Computed values

- (111) NaBaHfSbO6 surface [P42/mmc]: DFT (r2SCAN) (remark: may be polar) surface formation energy 1.49 J/m²
- (001) TaPd4PtAu2Bi surface [Amm2]: DFT (PBEsol) surface formation energy 0.43 J/m²
- Sr23SiO24 [Cm], (100) surface: DFT (r2SCAN) (remark: may be polar) surface formation energy 0.62 J/m²
- (10-10) SnGe6 surface [R-3]: r2SCAN+rVV10 surface formation energy 1.13 J/m²
- (10-14) Mg13InTe7Se7 surface [R3]: DFT (r2SCAN) surface formation energy 0.52 J/m²
- (21-31) Ba3Ti3O6(BO3)2 surface [P-62m]: DFT (r2SCAN) surface formation energy 1.11 J/m²
- VRu3Ir2 [P1], (001) surface: DFT (r2SCAN) surface formation energy 2.68 J/m²
- (101) TaMo7N12 surface [Cm]: DFT (r2SCAN) surface formation energy 2.18 J/m²
- (100) Gd8MnGa7O24 surface [P21/c]: DFT (r2SCAN) surface formation energy 1.44 J/m²
- (100) Rb2K2OCl2 surface [I4/mmm]: r2SCAN+rVV10 surface formation energy 0.27 J/m²
- (001) K6LiAl3Ge2O12 surface [P1]: DFT (r2SCAN) (remark: may be polar) surface formation energy 0.96 J/m²
- (0001) Ba2AgP surface [R-3m]: DFT (r2SCAN) (remark: may be polar) surface formation energy 0.64 J/m²
- MnFe3Ga [P21/m], (010) surface: DFT (r2SCAN) surface formation energy 1.91 J/m²
- (20-21) TiCd3 surface [P-6m2]: r2SCAN+rVV10 surface formation energy 1.07 J/m²
- Er3As5O12 [P1], (010) surface: DFT (r2SCAN) (remark: may be polar) surface formation energy 0.82 J/m²
- (11-26) r-boron nitride surface [R3m]: DFT (r2SCAN) surface formation energy 3.04 J/m²
- (111) Mn5GeSi2 surface [Cmcm]: DFT (r2SCAN) surface formation energy 1.72 J/m²
- (021) WPt2 surface [Cmcm]: DFT (r2SCAN) surface formation energy 2.68 J/m²
- Li4CuGa2SbS8 [Pmn21], (110) surface: r2SCAN+rVV10 surface formation energy 0.48 J/m²
- Ta2C [P63mc], (10-10) surface: DFT (r2SCAN) surface formation energy 2.91 J/m²
- (0001) MnFe3Si4 surface [R3]: DFT (r2SCAN) surface formation energy 2.13 J/m²
- (110) RuTaO4 surface [I41md]: DFT (r2SCAN) surface formation energy 1.53 J/m²
- (110) La2MnO4 surface [I4/mmm]: DFT (r2SCAN) (remark: perhaps lowered by a distortion) surface formation energy 0.72 J/m²
- barite (barium sulfate), (101) surface: DFT (r2SCAN) surface formation energy 0.53 J/m²
- Ba3Ca4H12BrCl [P-6], (10-11) surface: DFT (r2SCAN) surface formation energy 0.48 J/m²
- (321) Tl4BrCl3 surface [Im-3m]: r2SCAN+rVV10 surface formation energy 0.30 J/m²
- (20-21) La3MnAlS7 surface [P63]: DFT (r2SCAN) (remark: may be polar) surface formation energy 0.75 J/m²
- (11-20) LaSiBO5 surface [P31]: DFT (r2SCAN) surface formation energy 0.88 J/m²
- (01-13) NaY2BiS2 surface [P-3m1]: DFT (r2SCAN) surface formation energy 0.48 J/m²
- Hf4Ge2N3 [P-3m1], (10-10) surface: DFT (r2SCAN) surface formation energy 1.48 J/m²
- GdLuO3 [Pnma], (121) surface: DFT (r2SCAN) surface formation energy 1.29 J/m²
- SrO [P63/mmc], (21-30) surface: DFT (r2SCAN) surface formation energy 1.01 J/m²